* wurtzite gallium arsenide (P6₃mc): AM05 bulk modulus B 66 GPa; vs experiment: GaAs (phase not stated): bulk modulus 75.5 GPa (298 K, cubic, from single-crystal elastic constants)